DFT results

## the aqueous oxidation of the Si-H bond of Si(SiH3)3-H (a cluster model of silicon) by H2O2 with HF, 3 further explicit waters, etchant at 1 mol/L, its parts already together, one-step oxidation
PBE0-D3(BJ)/SMD//B3LYP-D4 results
remark: this method missed its lab check
activation free energy ΔG‡ with respect to the isolated reactants for Si–H/O–O cleavage and Si–O/H–O formation with 4 H transferred at 25 °C: 131.3 kJ mol⁻¹

## acid hydrolysis of the Sn–O bond in the SnO₂ cluster model Sn(OH)₃-OSn(OH)₃ by aqueous H₃O⁺, hydrolysis reaction, 3 additional explicit waters, etchant concentration 1 mol/L
PBE0-D3(BJ)/SMD//B3LYP-D4 results
remark: this method missed its lab check; includes the metal's uptake of water; the metal may hold too few waters; forms with a further bridge, which can be much lower, were left out
free energy change from the separate reactants to the Sn-O bond-breaking transition state at 25 °C: -29.8 kJ mol⁻¹

## OH⁻-mediated Ti–O bond scission in the TiO₂ model cluster TiF₃-OTi(OH)₃ in water, hydrolysis reaction, 3 additional explicit waters, etchant concentration 1 mol/L
r²SCAN-D4/SMD//B3LYP-D4 results
remark: this method missed its lab check; no saddle was found, so a constrained structure stands in for it; includes the metal's uptake of water; the metal may hold too few waters; forms with a further bridge, which can be much lower, were left out
free energy change from the separate reactants to the Ti-O bond-breaking transition state at 25 °C: -58.9 kJ mol⁻¹

## In-O bond breaking by H2O, with assistance from NH₃, in the water-solvated In(OH)₂(H₂O)-OIn(OH)₂(H₂O) cluster model of In₂O₃, hydrolysis reaction, 3 additional explicit waters, etchant concentration 1 mol/L
r²SCAN-D4/SMD//B3LYP-D4 results
remark: this method missed its lab check; in ωB97M-V/SMD it lies below a neighboring minimum, so is no barrier from that side; includes the metal's uptake of water; the metal may hold too few waters; forms with a further bridge, which can be much lower, were left out
free energy change from the separate reactants to the In-O bond-breaking transition state at 25 °C: -37.4 kJ mol⁻¹

## the aqueous oxidation of the Ge-H bond of GeH(SiH3)2-H (a cluster model of SiGe) by H2O2 with F⁻, 3 further explicit waters, etchant at 1 mol/L, its parts already together, one-step oxidation
ωB97M-V/C-PCM//B3LYP-D4 results
remark: this method missed its lab check; probably too high, as this functional overestimates saddles with a long O-O bond
TS free energy vs. isolated reactants (Ge-O and H-O made, Ge-H and O-O broken, with H transfer) at 25 °C: 169.0 kJ mol⁻¹

## Si-Cl scission by OH⁻ (aq., Si(SiH₃)₃-Cl cluster for post-halogen-etch Si), direct mechanism with no adduct intermediate, 6 additional explicit waters, etchant concentration 1 mol/L
ωB97M-V/C-PCM//B3LYP-D4 results
remark: this method missed its lab check; no saddle was found, so a constrained structure stands in for it
ΔG‡ relative to separated reactants (Si-O forming, Si-Cl breaking, H transfer, 25 °C): 32.0 kJ mol⁻¹